First-principles data

Crystal, Symmetry, Method, Remark, Energy of formation [eV/atom]
Li3NaO4, #8, PBEsol+D3, -, -1.33
Cu2Ag5, #139, r2SCAN+SOC, doubtful: it includes the strain energy of another functional's geometry, 0.04
Ga3AlIn2N6, #6, PET-MAD-S 1.6+D3(BJ) (machine-learned potential), -, -0.65
AlTaTi, #194, PET-OMat-S (machine-learned potential), -, -0.29
Zn2Ca2SiGe, #187, GGA-PBEsol, -, -0.52
Ga3BNAs3, #8, GGA-PBEsol, -, -0.07
Cu2PtPd2, #6, HSE06 hybrid DFT, -, -0.09
Ca2MgSe3, Immm, vdW-DF3-opt1, doubtful: it includes the strain energy of another functional's geometry, -1.83
Bi2In2Au3AgSn2, #156, vdW-DF3-opt2, doubtful: it includes the strain energy of another functional's geometry, 0.02
CoAgF4, #65, r2SCAN+rVV10, not the ground state; doubtful: it includes the strain energy of another functional's geometry, -1.85
Ba2LaTaO6, C2/m, MS0, -, -3.30
SiGe3C4, Cm, SCAN, doubtful: it includes the strain energy of another functional's geometry, 0.22
Ni5Sc4Ca, #123, SevenNet-0 (machine-learned potential), -, -0.42
ZnAg2Br4, #111, BLYP, -, -0.82
RhAgCuI6, #146, r2SCAN+D3(BJ), -, -0.46
SnY4SiS2, #119, r2SCAN meta-GGA, -, -1.58
Y4Sb2PBi, P4/mmm, GGA-PBEsol, -, -1.19
Al4CuNi2Ir, #25, GGA-PBEsol, -, -0.63
ZnLiKTe2, #12, GGA-PBEsol, -, -0.79
Ga2Si2O7, #12, SevenNet-l3i5 (machine-learned potential), -, -2.29
Sc4Hf3ZrIr4Co4, P-43m, r2SCAN meta-GGA, doubtful: it includes the strain energy of another functional's geometry, -0.71
Au4Cd4Ti3Zr5, #6, BEEF-vdW, doubtful: it includes the strain energy of another functional's geometry, -0.20
CaRhSi, P4/nmm, GGA-PBEsol, -, -0.87
AlGaBa, #129, SCAN+rVV10, doubtful: it includes the strain energy of another functional's geometry, -0.46
MoFr2OCl5, #107, HSE06 hybrid DFT, -, -1.70
ZnPd2LaMg, #119, GGA-PBEsol, -, -0.63
CrV4Ti, #12, r2SCAN meta-GGA, -, 0.08
Co3FeNbZr, #160, mBEEF, doubtful: it includes the strain energy of another functional's geometry, -0.17
WCl3Br, #71, r2SCAN meta-GGA, doubtful: it includes the strain energy of another functional's geometry, -0.95
BiRu2O6, #162, r2SCAN meta-GGA, -, -1.10
Al5Cu2NiCoRu, #38, HSE06 hybrid DFT, -, -0.56
MgAu2Ga, P63/mmc, HSE06 hybrid DFT, doubtful: it includes the strain energy of another functional's geometry, -0.45